Calculated properties

r²SCAN on HSE06 geometries predicts that silicon substituting for hafnium next to a vacant oxygen site (SiHf–VO) in ferroelectric orthorhombic HfO₂ (charge +1, spin 1/2, on the O site with 4 Hf at a mean 2.18 Å, about C1 symmetry, nucleus: Hf with 6 O at 2.05 to 2.24 Å, 3.37 Å from the atom with the most spin) (remark: hardly checked against measurements for such a metal; the electron may be partly the host's own; the orbital term is left out, and may be large; the isotropic part lacks core polarization) has a ¹⁷⁷Hf Fermi contact hyperfine interaction of 20.3 MHz and a ¹⁷⁷Hf anisotropic hyperfine parameter b (A∥ = a + 2b) of 6.89 MHz.